MoP(10-10) with a TaTe4(100) overlayer by r2SCAN+rVV10 => work of separation 0.539 J/m², shortest distance across 2.68 Å, contact potential -0.601 eV
V2AlC(0001) with a Ru4Si3(010) overlayer by r2SCAN+rVV10 => work of separation 5.23 J/m², shortest distance across 2.37 Å, contact potential -0.0434 eV